DFT-r2SCAN run on TaK3O4 in Pnma finished: heat of formation = -2.4 eV per atom
r²SCAN+rVV10 run on BiAs3O6 in P212121 finished: total magnetic moment per atom = 0.0 Bohr magnetons per atom
DFT-r2SCAN run on ZnAlAsS in R3m finished: shear modulus of elasticity = 40 GPa, modulus of elasticity = 102 GPa
DFT-r2SCAN run on PtCoP in Pmn21 finished: bulk modulus K = 187 GPa
DFT-r2SCAN run on ZnBeSe2 in Pm finished: theoretical E_gap = 2.6 eV
r²SCAN+rVV10 run on W3Te3Se2S in Pnnm finished: D_calc = 9.08 g/cm^3, formation energy with respect to competing phases = 31 meV atom⁻¹, cohesive energy = 4.96 eV per atom
r²SCAN+rVV10 run on Zn13MgP4Se8 in P-42m finished: total magnetic moment per atom = 0.0 Bohr magnetons per atom
DFT-HSE06 run on SrBa2As2S6 in Cc finished: theoretical smallest valence-to-conduction band separation at the same k-point = 3.12 eV
DFT-r2SCAN run on GaNi8Co12Mg2B6 in Fm-3m finished: total magnetic moment per atom = 0.7 Bohr magnetons per atom
DFT-HSE06 run on Al7InMn3SrTe16 in P1 finished: V/N = 34 Å³ per atom
DFT-r2SCAN run on Zr5Si3C in P63/mcm, (10-10) surface finished: surface energy = 1.9 J m-2
DFT-r2SCAN run on VS in Imm2 finished: total magnetic moment per atom = 1.5 Bohr magnetons per atom
DFT-r2SCAN run on Al5Ni29P5 in Pmmm (remark: the magnetic order is undecided) finished: maximum on-site magnetic moment = 0.35 μ_B, saturation magnetisation μ_0M_s = 0.04 T, absolute spin polarisation at the Fermi level = 28 %, ferromagnetic stabilization energy relative to the lowest competing magnetic order = -1 meV per magnetic atom
DFT-r2SCAN run on Au4Pt5B in Cmcm finished: D_calc = 19.16 g/cm^3, formation energy with respect to competing phases = 66 meV atom⁻¹, cohesive energy = 4.87 eV per atom, total DOS at the Fermi energy = 0.41 per eV per atom
r²SCAN+rVV10 run on AlLaN2 in P3121 finished: bulk modulus K = 153 GPa
DFT-r2SCAN run on delta1-MoN finished: elongation of the equilibrium morphology = 1, flatness of the crystal's equilibrium form = 1.03, largest {hkl} Wulff area fraction = 37 %, weighted surface energy γ̄ (Wulff shape) = 1.77 J m-2, energy of formation for a particle 5 nanometres in size = -0.266 eV per atom, Wadell sphericity of the Wulff polyhedron = 0.96
DFT-r2SCAN run on Re2Ta in I4/mmm, (112) facet finished: surface energy = 3.3 J m-2
DFT-HSE06 run on Ca2Cs3Cl7 in I4/mmm finished: theoretical E_gap = 6.6 eV
DFT-r2SCAN run on MoGa2 in Cmcm finished: shear modulus of elasticity = 107 GPa, modulus of elasticity = 264 GPa
r²SCAN+U run on Mg3Ge3V2O12 in R3 finished: total magnetic moment per atom = 0.0 Bohr magnetons per atom
r²SCAN+rVV10 run on BeMgTe2 in I-42d, (102) facet finished: IP = 5.8 eV
r²SCAN+rVV10 run on Pr4YAu2Bi in I4/mcm finished: heat of formation = -0.8 eV per atom
DFT-r2SCAN run on HfMgLu2N4 in I4/mmm finished: V/N = 12 Å³ per atom
DFT-r2SCAN run on SnCaTeO6 in P312 finished: total magnetic moment per atom = 0.0 Bohr magnetons per atom